Simulation summary

[WC] Ni3Co2 (C2/m, no. 12) (remark: doubtful: it includes the strain energy of another functional's geometry): formation energy per atom = 0.00 eV per atom
[PBEsol] FeRuAg2O8 (I-4): formation energy per atom = -0.61 eV per atom
[mBEEF] Rh3MnTi4 (P4/mmm, no. 123) (remark: doubtful: it includes the strain energy of another functional's geometry): formation energy per atom = -0.74 eV per atom
[PET-MAD-S 1.6 (machine-learned potential)] AlGaSc (Pnma, no. 62): formation energy per atom = -0.60 eV per atom